First-principles data

Compound  Space group  Method  ΔE_f [eV per atom]
Ti₄Mn₂O  Fd3̄m, no. 227  r²SCAN  -0.92
VCo₃Pd₂  Pmmm, no. 47  r²SCAN  -0.03